Simulation summary

[r²SCAN on HSE06 geometries] beta-Si3N4, Fe_Si center, charge -2, spin 2, about Cs symmetry, nucleus: N with 2 Si at 1.65 Å and 1 Fe at 1.95 Å, 1.95 Å from the atom with the most spin: quadrupole coupling eQVzz/h of ¹⁴N = 1.24 MHz, net spin on the atom (in its Voronoi cell) = 0.093 electrons